DFT results

When the surface reaction NH3_ads → NH2_ads + H_ads on Ir(111) with 9.7 × 10¹⁴ cm⁻² of preadsorbed O (simulation cell of 1.03 nm² in the surface plane) is calculated with harmonic transition-state theory on optB88-vdW//rev-vdW-DF2 (remark: the same calculation in rev-vdW-DF2 missed its lab check on clean surfaces' barriers; the barrier may be too high, as the path starts above the reactants' lowest state; the layer rearranges into a higher form than its reference, and a lower one may exist; the search may have missed a lower arrangement of the layer), the log10 of the reactive sticking probability at 300 °C, assuming no blocking by the layer is -9.4.

When the conversion of adsorbed CH3CH2OH to adsorbed CH3CH2O plus adsorbed hydrogen on Ru(0001) covered beforehand by 1.3 DMBD per nm² (1.59 nm² cell, dmbd: 2,3-dimethylbutadiene) is calculated with harmonic transition-state theory on RPBE//rev-vdW-DF2 (remark: any barrier to entering the layer is left out), the log10 of the reactive sticking probability at 300 °C, assuming no blocking by the layer is -10.5.

We ran harmonic transition-state theory on r2SCAN+rVV10//rev-vdW-DF2 on *MoOF4 → *MoF4 + *O on Mo(110) predosed with oxygen to 10.7 atoms nm⁻² (simulation cell of 1.12 nm² in the surface plane) (remark: the same calculation in rev-vdW-DF2 missed its lab check on clean surfaces' barriers; the layer has a lower arrangement that the search missed; the layer rearranges into a higher form than its reference, and a lower one may exist; may be too fast, as any rise to the separated fragments isn't counted) and found that its log10 of the reactive sticking probability at 300 °C, assuming no blocking by the layer is 0.0.

We ran harmonic transition-state theory on optB88-vdW//rev-vdW-DF2 on the loss of one H atom from adsorbed CH3CH2I to the Rh(111) surface, leaving CH3CHI* and H*, at a PF3 precoverage of 3.0 per nm² (simulation cell of 1.01 nm² in the surface plane) (remark: the same calculation in rev-vdW-DF2 missed its lab check on clean surfaces' barriers; the barrier may be too high, as the path starts above the reactants' lowest state; any barrier to entering the layer is left out; only an estimate, as no saddle converged; may be too fast, as any rise to the separated fragments isn't counted; a reactant or product has no intact minimum; further bonds break past the saddle) and found that its log10 of the reactive sticking probability at 300 °C, assuming no blocking by the layer is 0.0.